formula & symmetry & case & theory & remark & energy of substitution [eV] \\
\hline
CaAg2O4 & I4_1/a & Pd_Ag defect, 1 out of 8 & DFT-PBEsol & - & -0.5 \\
Sb2Se2Te & R3m & Ni_Sb defect (next to 3 Se and 3 Te), 1 out of 14 & SevenNet-0 (machine-learned potential) & doubtful: it includes the strain energy of another functional's geometry & 0.7 \\
BaSr2O & Fd-3m & Hf_Sr defect, 1 out of 16 & MACE-MPA-0 (machine-learned potential) & - & 0.6 \\
CsK2Br3 & P-3m1 & Cl substituting for Br (next to 6 K), 1 in 12 & DFT-r2SCAN & - & -0.3 \\
Zn5S2Se3 & Cm & P_Se defect (site 2 of 3), 1 out of 9 & DFT-PBEsol & - & 1.8 \\
Hg2Zn4STe5 & P1 & In_Zn defect (site 4 of 4), 1 out of 12 & GAM & doubtful: it includes the strain energy of another functional's geometry & 0.5 \\
TaMo2 & P-3m1 & Re_Mo defect (next to 2 Mo and 6 Ta), 1 out of 24 & DFT-r2SCAN & - & -0.5 \\
SeS & P2_12_12_1 & P_S defect (site 2 of 2), 1 out of 16 & r2SCAN+D3(BJ) & - & 0.8 \\
Cd5ZnTe6 & I222 & Se_Te defect (next to 3 Cd and 1 Zn), 1 out of 12 & vdW-DF3-opt1 & doubtful: it includes the strain energy of another functional's geometry & -0.3 \\
beta′-MoO3 & - & Mn_Mo defect (4-fold site), 1 out of 8 & DFT-PBEsol & doubtful & 4.2 \\
Mg2SiO4 & Cmc2_1 & Cd_Mg defect (4-fold site), 1 out of 20 & DFT (LDA) & doubtful: it includes the strain energy of another functional's geometry & 4.3 \\
SnGe2 & Cm & As_Ge defect (site 6 of 8), 1 out of 24 & DFT-PBEsol & - & 0.4 \\
Rb2CaCdF6 & Fm-3m & In_Cd defect, 1 out of 4 & r2SCAN+D3(BJ)-ATM & - & 1.1 \\
Ba2IrPt3Ge4 & P-4m2 & Sr_Ba defect, 1 out of 8 & PET-OMAD-S (machine-learned potential) & - & -0.3 \\
BaRh6Si4 & P-6m2 & Pb_Si defect (9-fold site), 1 out of 12 & r2SCAN+SOC & doubtful: it includes the strain energy of another functional's geometry & 3.6 \\
Na2Ga2GeS6 & Fdd2 & Si substituting for Ge, 1 in 4 & DFT (LDA) & doubtful: it includes the strain energy of another functional's geometry & -1.1 \\